crystal; space group; case; method; remark; result
α-quartz silica; P3221; vacancy–Zr defect pair (V_Si–Zr_Si), N↑ − N↓ equivalent to 1 μB at q = +1 and 0 μB at q = 0; DFT-HSE06; such values missed their lab check; "effective phonon energy (charge +1, along the +1/0 configuration coordinate) 21 meV; relaxation energy (charge 0, from the geometry of charge +1) 1.96 eV; Huang Rhys factor (charge 0, from the geometry of charge +1) 54; effective phonon energy (charge 0, along the +1/0 configuration coordinate) 32 meV; emission width at 0 K (electron capture at charge +1) 0.65 eV"
amorphous oxide with a metal composition of In:Ga:Zn = 1:2:1; -; "O atom (bonded to 1 In, 1 Ga and 1 Zn; 3.12 Å from the defect) at an O vacancy (charge 0; the missing O was bonded to 1 In and 2 Ga; nearest metals Ga at 1.5 Å, Ga at 1.6 Å, In at 2.3 Å, Zn at 2.9 Å and Zn at 2.9 Å)"; DFT-r2SCAN; "such values missed their lab check; a learned potential made the glass; the sign means little, as η is near 1"; "quadrupole coupling C_Q of ¹⁷O 3.72 MHz; field-gradient asymmetry η 0.94"
Si(100)-p(2×2) (clean, buckled dimers); -; "C atom (bonded to 2 H, N and C; C-N 1.49 Å, C-C 1.52 Å; one of 2 alike) of intact adsorbed Zr(NEtMe)4, at a coverage of 0.42/nm²"; HSE06 ΔSCF on r²SCAN+rVV10 geometries; "not checked against measurements; partly dissociated, with a bond stretched by over 18%"; core-level C 1s binding-energy shift (relative to C bonded to 2 H, N and C in gaseous Zr(NEtMe)4) 0.08 eV
amorphous In-Zn-O with In:Zn = 1:5; -; "O atom (bonded to 4 Zn; 3.73 Å from the defect) at interstitial H (charge -1; as a hydroxyl; nearest metals Zn at 2.5 Å, Zn at 2.5 Å, Zn at 2.5 Å, Zn at 2.6 Å and Zn at 3.1 Å)"; HSE06 on r²SCAN geometries; "such values missed their lab check; a learned potential made the glass; it may ionize in a larger cell; metals trap two of the electrons, and in HSE06 such forms are almost never as stable as charge +1"; quadrupole coupling C_Q of ¹⁷O 3.14 MHz